DFT results

YSc2In2N5 in Cm, under biaxial strain of +3% in the (001) plane / DFT-PBEsol / volume per atom 13 Å3/atom